[MACE-MPA-0 (machine-learned potential)] LiICl2 (space group P63/mmc): bulk modulus = 25 GPa